When TbCrSi (space group P4/nmm) (elements: metals) is calculated with DFT (r2SCAN), the formation energy E_f of the most favorable swap defect between two different elements is 2.98 eV.
When Ta2HS (space group P4/nmm) (face: (0 0 1)) is calculated with r2SCAN+rVV10, the weighted surface energy of the Wulff shape is 0.82 J/m^2, the area fraction of the dominant facet family in the Wulff shape is 61 %, the Wulff shape flatness is 3.03, the elongation of the crystal's equilibrium form is 1, the sphericity of the Wulff shape is 0.71 and the E_form (5 nm NP) is -0.376 eV per atom.
We ran DFT (r2SCAN) on HfPtSn (space group F-43m) and found that its calculated minimum direct band gap is 2.18 eV.
We ran DFT (r2SCAN) on H at an interstitial site (H(i)) in RhCu2Be3 (space group P4/mmm) and found that its binding energy of a single interstitial H atom is -0.64 eV, its effective volume of one added hydrogen atom is 2.6 Å3 and its Δμ_tot of the cell upon incorporation of a single H atom is 0.00 μ_B.